DFT results

AlN (aluminum nitride), complex formed by an yttrium-on-aluminum substitution and a nitrogen self-interstitial, charge 0, spin 1/2, about Cs symmetry, nucleus: Al with 5 N at 1.88 to 1.91 Å, 1.9 Å from the atom with the most spin
functional: PBEsol on HSE06 geometries
remark: the isotropic part lacks core polarization
isotropic ²⁷Al hyperfine coupling a: -11.1 MHz
axial ²⁷Al hyperfine coupling b (A∥ = a + 2b): 0.95 MHz

alpha-Al2O3 (R-3c), La on Al's site next to interstitial O, charge +2, spin 1, about C1 symmetry, nucleus: Al with 5 O at 1.78 to 2.02 Å, 2.26 Å from the atom with the most spin
functional: HSE06
remark: the isotropic part lacks core polarization
isotropic ²⁷Al hyperfine coupling a: -10.2 MHz
axial ²⁷Al hyperfine coupling b (A∥ = a + 2b): 0.28 MHz